{"formula": "orthorhombic CdBiCsTe₃", "sg": "Cmcm, no. 63", "xc": "DFT-HSE06", "calculated least direct gap [eV]": 1.57, "density [g/cm³]": 5.89, "energy above competing phases [meV/atom]": -2}
{"formula": "monoclinic LaNaSi₂O₆", "sg": "C2/c, no. 15", "xc": "DFT-r2SCAN", "calculated least direct gap [eV]": 5.36}
{"formula": "orthorhombic Cs₂SiP₂", "sg": "Ibam, no. 72", "xc": "DFT-HSE06", "calculated least direct gap [eV]": 2.42}
{"formula": "FeSeI", "sg": "P21/c", "xc": "r2SCAN+rVV10", "calculated least direct gap [eV]": 0.67}
{"formula": "monoclinic Y₄Gd₂O₉", "sg": "C2/m, no. 12", "xc": "DFT-PBE", "calculated least direct gap [eV]": 3.49}
{"formula": "orthorhombic IrAsS", "sg": "Pca2₁, no. 29", "xc": "DFT-HSE06", "calculated least direct gap [eV]": 3.06}
{"formula": "α-quartz-type GaAsO4", "sg": "P3121", "xc": "DFT-HSE06", "calculated least direct gap [eV]": 5.49}
{"formula": "cubic FeTl₂NaF₆", "sg": "Fm-3m, no. 225", "xc": "r2SCAN+U", "calculated least direct gap [eV]": 3.37}
{"formula": "trigonal Th₂NaO₃F₃", "sg": "P3, no. 143", "xc": "DFT-HSE06", "calculated least direct gap [eV]": 6.04}
{"formula": "rhombohedral FeLaO₂", "sg": "R-3m, no. 166", "xc": "r2SCAN+U", "calculated least direct gap [eV]": 0.82}
{"formula": "orthorhombic PtCs₂As₂", "sg": "Cmcm, no. 63", "xc": "DFT-HSE06", "calculated least direct gap [eV]": 1.58}
{"formula": "cubic ScTl₃F₆", "sg": "Fm-3m, no. 225", "xc": "r2SCAN0", "calculated least direct gap [eV]": 5.33, "density [g/cm³]": 6.56, "energy above competing phases [meV/atom]": 45}
{"formula": "tetragonal Mg₂BaSb₂", "sg": "I4/mmm, no. 139", "xc": "DFT-HSE06", "calculated least direct gap [eV]": 1.26}
{"formula": "monoclinic NiRhO₅As", "sg": "C2/c, no. 15", "xc": "DFT-r2SCAN", "calculated least direct gap [eV]": 0.83}
{"formula": "tetragonal GaLiTe₂", "sg": "P4₁2₁2, no. 92", "observed": "GaLiTe2 (chalcopyrite, I-42d): band gap 2.31 eV", "xc": "DFT-HSE06", "calculated least direct gap [eV]": 2.48}
{"formula": "RbTaS3", "sg": "Cmc21", "xc": "DFT-HSE06", "calculated least direct gap [eV]": 1.94}
{"formula": "SrMoO3", "sg": "C2/m", "xc": "r2SCAN+U", "calculated least direct gap [eV]": 0.89}
{"formula": "orthorhombic HgYCsSe₃", "sg": "Cmcm, no. 63", "observed": "band gap 2.54 eV (orthorhombic, single crystal, (001) face, measured on (001) crystal face)", "xc": "DFT-HSE06", "calculated least direct gap [eV]": 2.36}
{"formula": "Cs2InBSe6", "sg": "P1", "xc": "DFT-HSE06", "calculated least direct gap [eV]": 2.67}
{"formula": "monoclinic CoSbOF₅", "sg": "P2/c, no. 13", "xc": "r2SCAN+U", "calculated least direct gap [eV]": 2.09}
{"formula": "tetragonal SrLi₂GeO₄", "sg": "I-42m, no. 121", "xc": "DFT-HSE06", "calculated least direct gap [eV]": 6.14, "density [g/cm³]": 4.21, "energy above competing phases [meV/atom]": 8}
{"formula": "orthorhombic AlBa₃S₄Cl", "sg": "Pnma, no. 62", "xc": "DFT-HSE06", "calculated least direct gap [eV]": 4.36}
{"formula": "Ag2InGaS4", "sg": "I-4", "xc": "DFT-HSE06", "calculated least direct gap [eV]": 1.86}
{"formula": "orthorhombic CaTlBr₃", "sg": "Cmcm, no. 63", "xc": "HSEsol", "calculated least direct gap [eV]": 4.59, "calculated band gap with spin-orbit coupling [eV]": 4.19, "density [g/cm³]": 5.07, "energy above competing phases [meV/atom]": -11}